HISS run on SnSi6 (space group Cm), neutral Sn vacancy (site 1 of 2), 42-atom cell (remark: doubtful: the moment doesn't fit the electron count, so bands are partly filled on this k-mesh) finished: computed gap between the highest occupied and lowest unoccupied levels = 0.000 eV, total spin magnetic moment of the cell = 1 μ_B, largest on-site spin moment = 0.249 μ_B